Computed values

rhombohedral Mg4TeS3 [#160] was studied in r²SCAN+rVV10, where its E_form equals -1.44 eV/atom.